HfZrN2 in P-6m2, no. 187 / DFT-PBEsol / elastic constant C33: 562.7 GPa / elastic constant C44: 128.4 GPa / Poisson's ratio (Hill average): 0.250 / longitudinal speed of sound in a polycrystal: 6.806 km/s / transverse speed of sound in a polycrystal: 3.930 km/s / elastic Debye temperature: 574.4 K
chalcopyrite BeSnP2 / r²SCAN+D3(BJ) / elastic constant C33: 135.5 GPa / elastic constant C44: 68.96 GPa / Poisson's ratio (Hill average): 0.220 / longitudinal speed of sound in a polycrystal: 6.234 km/s / transverse speed of sound in a polycrystal: 3.735 km/s / elastic Debye temperature: 456.6 K
Nb4CN2 in I-4m2 / DFT-PBEsol / elastic constant C33: 569.8 GPa / elastic constant C44: 109.7 GPa
MgCd2ZnTe4 in I-4 / DFT (LDA) / elastic constant C33: 61.37 GPa / elastic constant C44: 22.64 GPa
In7As6Sb in I-4m2, no. 119 / DFT-PBEsol / elastic constant C33: 73.14 GPa / elastic constant C44: 32.78 GPa / Poisson's ratio (Hill average): 0.299 / Vickers hardness (empirical estimate): 3.745 GPa
BiSbSe2S in R3m / PBE+D3(BJ) / elastic constant C33: 43.40 GPa / elastic constant C44: 27.62 GPa / highest zone-centre vibration of the computed cell: 240.2 cm⁻¹ / energy of mixing from BiSbS3 and BiSbSe3 in the R3m structure: 15.09 meV/atom
MoSi2C3 in P3m1 / DFT-PBE / elastic constant C33: 454.7 GPa / elastic constant C44: 97.22 GPa
TiNb3C2N2 in P-6m2 / DFT-r2SCAN / elastic constant C33: 630.0 GPa / elastic constant C44: 63.74 GPa
ZrNbCN in P3m1, no. 156 / DFT-PBEsol / elastic constant C33: 575.7 GPa / elastic constant C44: 127.9 GPa / Poisson's ratio (Hill average): 0.261 / longitudinal speed of sound in a polycrystal: 8.089 km/s / transverse speed of sound in a polycrystal: 4.601 km/s / elastic Debye temperature: 676.8 K
NbWMo2S8 in P-6m2, no. 187 / optB88-vdW / elastic constant C33: 61.43 GPa / elastic constant C44: 12.79 GPa / highest zone-centre vibration of the computed cell: 446.8 cm⁻¹
HfZrTiSiO8 in I-4m2, no. 119 / DFT-PBE / elastic constant C33: 406.4 GPa / elastic constant C44: 54.87 GPa / highest zone-centre vibration of the computed cell: 927.8 cm⁻¹ / energy of mixing from Zr2TiSiO8 and Hf2TiSiO8 in the I-4m2 structure: -1.976 meV/atom / Poisson's ratio (Hill average): 0.336 / longitudinal speed of sound in a polycrystal: 7.333 km/s
GaAlAsSb in R3m / DFT-PBE / elastic constant C33: 112.6 GPa / elastic constant C44: 29.57 GPa
Hf2CO in R-3m, no. 166 / DFT-PBEsol / elastic constant C33: 345.4 GPa / elastic constant C44: 131.7 GPa
WGeSi in P4/mmm / DFT-PBEsol / elastic constant C33: 463.1 GPa / elastic constant C44: 181.1 GPa
NbRu3Al2 in P-3m1, no. 164 / DFT-PBE / elastic constant C33: 357.3 GPa / elastic constant C44: 104.3 GPa
Zn4ZrP2As2 in P4/mmm, no. 123 / DFT-PBE / elastic constant C33: 155.7 GPa / elastic constant C44: 25.67 GPa
La2YLuO6 in P3m1, no. 156 / DFT-PBE / elastic constant C33: 140.7 GPa / elastic constant C44: 61.22 GPa / Poisson's ratio (Hill average): 0.402 / longitudinal speed of sound in a polycrystal: 4.691 km/s / transverse speed of sound in a polycrystal: 1.900 km/s / elastic Debye temperature: 259.3 K
AuCu3 in P-6m2, no. 187 / DFT-PBE / elastic constant C33: 209.7 GPa / elastic constant C44: 34.35 GPa
ZnSnO3 in R32, no. 155 / DFT (LDA) / elastic constant C33: 254.6 GPa / elastic constant C44: 61.15 GPa / Poisson's ratio (Hill average): 0.344 / longitudinal speed of sound in a polycrystal: 6.267 km/s / transverse speed of sound in a polycrystal: 3.059 km/s / elastic Debye temperature: 457.4 K
In3Ga2P2As3 in R3m, no. 160 / DFT-PBEsol / elastic constant C33: 126.5 GPa / elastic constant C44: 22.47 GPa / Poisson's ratio (Hill average): 0.301 / Vickers hardness (empirical estimate): 4.317 GPa
TaNbN2 in P-6m2, no. 187 / DFT-PBEsol / elastic constant C33: 837.0 GPa / elastic constant C44: 246.1 GPa
NbWAl6 in P4/mmm, no. 123 / DFT-PBEsol / elastic constant C33: 285.4 GPa / elastic constant C44: 107.2 GPa / Poisson's ratio (Hill average): 0.238
TiMoAlC in P-3m1 / DFT-PBEsol / elastic constant C33: 311.1 GPa / elastic constant C44: 142.8 GPa
ScZnAlO4 in R3m / DFT-r2SCAN / elastic constant C33: 315.1 GPa / elastic constant C44: 67.09 GPa / Poisson's ratio (Hill average): 0.327 / longitudinal speed of sound in a polycrystal: 8.118 km/s / transverse speed of sound in a polycrystal: 4.114 km/s / elastic Debye temperature: 621.6 K
In2GaAlSb4 in P-4m2, no. 115 / DFT-PBEsol / elastic constant C33: 67.56 GPa / elastic constant C44: 30.88 GPa / Poisson's ratio (Hill average): 0.281 / Vickers hardness (empirical estimate): 3.611 GPa
Cd2SnGeO6 in R3 / DFT-PBEsol / elastic constant C33: 195.1 GPa / elastic constant C44: 77.09 GPa / highest zone-centre vibration of the computed cell: 704.1 cm⁻¹ / Poisson's ratio (Hill average): 0.296 / longitudinal speed of sound in a polycrystal: 6.074 km/s / transverse speed of sound in a polycrystal: 3.270 km/s
Sr2SnBiP2 in P4mm, no. 99 / DFT-PBE / elastic constant C33: 93.06 GPa / elastic constant C44: 14.51 GPa
Rb2O6IBr in R3m, no. 160 / DFT-PBEsol / elastic constant C33: 29.18 GPa / elastic constant C44: 15.17 GPa / highest zone-centre vibration of the computed cell: 777.4 cm⁻¹ / energy of mixing from RbO3Br and RbO3I in the R3m structure: 11.95 meV/atom / Poisson's ratio (Hill average): 0.223 / longitudinal speed of sound in a polycrystal: 3.061 km/s
InGaSSe in R3m, no. 160 / PBE+D3 / elastic constant C33: 34.11 GPa / elastic constant C44: 10.59 GPa / Poisson's ratio (Hill average): 0.251
α-SnO / PBE+D3(BJ) / elastic constant C33: 39.69 GPa / elastic constant C44: 28.88 GPa
IrCo3Si4 in R3, no. 146 / r²SCAN+rVV10 / elastic constant C33: 439.5 GPa / elastic constant C44: 110.0 GPa / Poisson's ratio (Hill average): 0.308
Hf2TiC3 in P-3m1 / DFT-PBEsol / elastic constant C33: 485.1 GPa / elastic constant C44: 202.2 GPa